{"compound": "RhSi", "space_group": "Pnma, #62", "system": "P at a vacancy trap on the Si sublattice, P with 6 Rh and 2 Si neighbors", "method": "r2SCAN meta-GGA", "net Bader charge of phosphorus [e]": -0.08, "phosphorus atomic volume V from Bader partitioning [Å³]": 13.2}
{"compound": "zinc-blende GaP", "space_group": "F-43m", "system": "Hf on Ga's site, charge +1", "method": "r2SCAN meta-GGA", "mean Bader charge on 4 P atoms at 2.5 Å from the defect centre [e]": -1.02, "mean Bader charge on 12 Ga atoms at 3.9 Å from the defect centre [e]": 0.80, "Bader effective charge of an individual P atom at a distance of 4.5 Å from the defect center [e]": -0.80}
{"compound": "cubic InP", "space_group": "F-43m, #216", "system": "Li(In), charge -2, atom: P with 1 Li at 2.43 Å and 3 In at 2.52 Å, 2.4 Å from the defect", "method": "r2SCAN meta-GGA", "net Bader charge on P in the ground state [e]": -0.89, "defect-induced change in the Bader charge on phosphorus [e]": -0.07}
{"compound": "ZrSiO4", "space_group": "I41/amd", "system": "P on Si's site next to P on Si's site, charge 0, atom: P with 4 O at 1.53 to 1.55 Å, part of the defect", "method": "r2SCAN meta-GGA", "net Bader charge on P in the ground state [e]": 3.75}
{"compound": "MoSi2", "space_group": "I4/mmm", "system": "cleavage through a sheet of P on Si sites in the (001) plane, C11b structure, 2.44 P per nm² or 1 per 4 primitive cells of the plane, neutral cell, cut between atomic planes 1.33 Å apart, with Si outermost on both sides, with P on the relaxed surface after cleaving", "method": "r2SCAN meta-GGA", "net Bader charge of phosphorus [e]": -0.65, "minimum P-Si distance [angstrom]": 2.472, "P height above the topmost host atom [angstrom]": -0.06}
{"compound": "Ni2Al3", "space_group": "P-3m1, #164", "system": "P at a vacancy trap on the Ni sublattice, P with 8 Al and 3 Ni neighbors", "method": "r2SCAN meta-GGA", "net Bader charge of phosphorus [e]": -2.09, "phosphorus atomic volume V from Bader partitioning [Å³]": 24.0}